First-principles data

compound	case	method	remark	activation barrier from the separately adsorbed reactants [eV]
surface reaction CHCHCCHCHO(ads) + O(ads) → CHCHCCHCO(ads) + OH(ads) on Cu(111)	-	RPBE//rev-vdW-DF2	-	1.17
the reaction TiCp2* + H* → Ti(Cp)* + CpH* on N/Ti-terminated TiN(100)	-	rev-vdW-DF2	this method missed its lab check; the saddle is only one stage's, and another may be higher; DFT didn't follow the whole path	0.97
elementary step cyclo[CCHCH(O)CHCHCH]* + O* -> cyclo[CCCH(O)CHCHCH]* + OH* on the Ir(211) surface	-	RPBE//rev-vdW-DF2	-	1.74
the reaction CH3C(CH2)(CH3)NH2* + O* → CH3C(CH)(CH3)NH2* + OH* on Mo(110)	-	rev-vdW-DF2	this method missed its lab check	1.36
reaction HCl* + O* → OH* + Cl* on Ni/Si-terminated NiSi(010) (axes b < a < c)	-	rev-vdW-DF2	this method missed its lab check; the top lies below the separated reactants or products	-0.03
the reaction N2H4* + Br* → NH2NH* + HBr* on N-terminated ε-TaN(10-11)	-	optB88-vdW//rev-vdW-DF2	the same calculation in rev-vdW-DF2 missed its lab check	1.89
the reaction CH3N(CH)CHCN(CH2)CH3* + O* → CH3N(C)CHCN(CH2)CH3* + OH* on Co(0001)	-	r²SCAN+rVV10//rev-vdW-DF2	the same calculation in rev-vdW-DF2 missed its lab check; its magnetic state may differ from rev-vdW-DF2's; close to its periodic image, so may depend on the cell's size	1.26
conversion of adsorbed Al(CH3)3Cl and adsorbed Ti(CH3)Cl2 into adsorbed Ti(CH3)2Cl2 and adsorbed Al(CH3)2Cl on Al-terminated Al3Ti(110)	-	r²SCAN+rVV10//rev-vdW-DF2	the same calculation in rev-vdW-DF2 missed its lab check; may include the slab's own magnetism; the saddle is only one stage's, and another may be higher; DFT didn't follow the whole path	0.30
reaction between surface-bound Mo(OH)Cl4 and one hydrogen adatom that leaves MoCl4 and H2O adsorbed on the Si-terminated (10-11) face of hexagonal MoSi2	-	r²SCAN+rVV10//rev-vdW-DF2	the same calculation in rev-vdW-DF2 missed its lab check; the surface itself rearranges; the saddle is only one stage's, and another may be higher; DFT didn't follow the whole path	2.20
reaction Ru(dmpd)* + O* → Ru* + CH3C(CH2)CHC(CH2)(CH3)O* on Ru(10-15)	dmpd: 2,4-dimethylpentadienyl	rev-vdW-DF2	this method missed its lab check; a much lower path may exist; an earlier saddle may be higher	2.24
reaction Rh(acac)(CO)2* + O* → Rh(acac)(CO)* + CO2* on Rh(111) precovered with 5.1 O per nm²	1.57 nm² cell, acac: acetylacetonate	RPBE//rev-vdW-DF2	the barrier may be too low, as DFT didn't follow the whole path; DFT didn't follow the whole path	1.51
the reaction TaF5* + Si* → TaF4* + SiF* on Si-terminated TaSi2(10-12)	-	optB88-vdW//rev-vdW-DF2	the same calculation in rev-vdW-DF2 missed its lab check	0.72